PET-MAD, by classical dynamics run on Cs3GeI3Br2 (Amm2), temperature: 400 finished: average linear CTE (300–400 K, MD with a universal MLIP) = 51.1 10⁻⁶/K